Simulation summary

Q: What does DFT-r2SCAN give for the (001) surface of BeS (space group P42/mnm) (ending in BeS over BeS)?
A: The tensile surface stress averaged over directions is 0.0 N/m.

Q: What does DFT-HSE06 give for the (0 1 0) surface of La3SiN4F (space group Pnma) (La-terminated, with N beneath, from the bulk band edges)?
A: The ionization potential is 2.73 eV.

Q: What does r2SCAN+rVV10 with HSE06 band edges give for In vacancy in In2AsP (space group P-4m2) (in the growth that favours it most) (remark: further charges may be stable)?
A: The formation energy with Fermi level at valence band top (charge +1) is 1.94 eV, the formation energy with Fermi level at valence band top (charge -1) is 4.00 eV, the formation energy with Fermi level at valence band top (charge -2) is 4.41 eV and the formation energy with Fermi level at valence band top (charge -3) is 5.12 eV.

Task: estimate the r2SCAN with HSE06 band edges result for S on the P site (S_P) in CuGePS (space group R3m).
Answer: transition level above valence band (+1/0) 0.50 eV and transition level below conduction band (+1/0) 0.15 eV

Q: What does DFT-HSE06 give for a P dopant on a Si site (P_Si) in disilicon dinitride oxide (space group Cmc21)?
A: The transition level above valence band (+1/-1) is 4.70 eV and the transition level below conduction band (+1/-1) is 1.89 eV.

Task: estimate the DFT-HSE06 result for the (1 0 1) surface of Ba2Zn3As2O2 (space group I4/mmm) (As-terminated, with Zn beneath, from the bulk band edges).
Answer: ionization potential 4.03 eV

Task: estimate the DFT-HSE06 result for the (01-12) surface of SrMn(CO3)2 (space group R-3) (ending in half a plane of O over C, O, half a plane of O and SrMn, from the bulk band edges).
Answer: electron affinity 1.73 eV

Q: What does DFT-HSE06 give for the (0 0 1) surface of Ga7BN8 (space group Cm) (GaBN2-terminated, with Ga2N2 beneath, from the bulk band edges)?
A: The ionization potential is 6.61 eV.

Q: What does r2SCAN with HSE06 band edges give for a Pb dopant on a Bi site (Pb_Bi) in Bi2GeO5 (space group Cmc21) (in the growth that favours it most) (remark: further charges may be stable)?
A: The formation energy with Fermi level at valence band top (charge +1) is -0.01 eV and the formation energy with Fermi level at valence band top (charge -1) is 2.32 eV.

Q: What does r2SCAN+rVV10 give for the (0 0 1) surface of C6H16Ag2Cl4N2 (space group P21/c) (Cl-terminated, with H beneath)?
A: The outer atoms move out from slab middle (Cl) is -0.01 Å.

Q: What does DFT-r2SCAN give for the (1 1 0) surface of Al2WO6 (space group P42/mnm) (terminated by O (out of 3 O), with 2 O (out of 3 O) and Al4W2O6 beneath)?
A: The filled surface states above valence top is 0.23 eV and the tensile surface stress averaged over directions is 1.3 N/m.

Q: What does DFT-r2SCAN give for the (1 1 0) surface of perovskite-type YRh3B (space group Pm-3m) (terminated by a half layer of Rh, with YRhB beneath)?
A: The tensile surface stress averaged over directions is 2.1 N/m.

Q: What does r2SCAN with HSE06 band edges give for H at an interstitial site (H_i) in rhombohedral tricalcium silicate (in the growth that favours it most) (remark: The perfect crystal gains by a distortion that a defect or a carrier set off in another calculation, so it is probably unstable at 0 K, and these numbers are for the undistorted form)?
A: The formation energy with Fermi level in mid gap is 1.04 eV.

Q: What does r2SCAN+U give for the (110) surface of Ag2NiGaF7 (space group Imma) (ending in half a plane of F over F and F, from the bulk band edges)?
A: The electron affinity is 4.89 eV.

Q: What does r2SCAN+rVV10 give for the (1 0 0) surface of ZnBeTe2 (space group Pmn21) (ZnBeTe2-terminated, with ZnBeTe2 beneath)?
A: The surface energy is 0.48 J/m².

Task: estimate the DFT-r2SCAN result for the (011) surface of ScFe6Ga6 (space group Immm) (ending in half a plane of Fe over Ga).
Answer: moment within spheres of topmost atoms (Fe) 2.92 μB

Q: What does r2SCAN with HSE06 band edges give for a Mg dopant on a Sc site (Mg_Sc) in BiScO4 (space group Cmmm) (in equilibrium with the phases into which the crystal would decompose) (remark: further charges may be stable)?
A: The formation energy with Fermi level in mid gap is 1.17 eV.

Task: estimate the r2SCAN with HSE06 band edges result for LiSi2N3 (space group Cmc21).
Answer: p type limit above valence band 0.77 eV and n type limit below conduction band 1.74 eV

Task: estimate the r2SCAN with HSE06 band edges result for H at an interstitial site (H_i) in α-calcium pentafluoroaluminate.
Answer: emission width at 300 K (hole capture at charge -1) 1.17 eV

Task: estimate the DFT-r2SCAN result for the (1 0 1) surface of Pd5ZnSe (space group P4/mmm) (terminated by a half layer of Pd, with Pd and Pd beneath).
Answer: tensile surface stress averaged over directions 0.8 N/m

Q: What does DFT-r2SCAN give for the dilute limit of Nb doping in Co2FeAl (space group Fm-3m) (remark: it replaces Fe; with a chemical potential of -0.5 eV for the replaced atom)?
A: The heat of solution from its element is -0.24 eV.

Task: estimate the DFT-r2SCAN result for the (1 1 0) surface of ErZrSb (space group I4/mmm) (terminated by a half layer of Zr, with ErSb beneath).
Answer: work function 3.48 eV

Task: estimate the RPA+ on r2SCAN's orbitals result for interstitial Ru (Ru_i) diffusion in silicon carbide (3C, q=+2) (remark: this method missed its lab check).
Answer: migration barrier (in all three dimensions) 3.42 eV

Q: What does r2SCAN with HSE06 band edges give for a F dopant on an O site (F_O) in paracelsian-type SrGa2Si2O8 (site 4e at 0.27 0.64 0.01, in the growth that favours it most)?
A: The formation energy with Fermi level in mid gap is 0.74 eV.